Calculated properties

ZrHfO₄ in P-4m2 (external pressure of 3 GPa) was studied in PET-OMAD-S (machine-learned potential), where its average volume per atom equals 11 A^3/atom.
Ta₅NbC₆ in Pmmm was studied in DFT (PBE), where its computed band-gap energy equals 0.0 eV.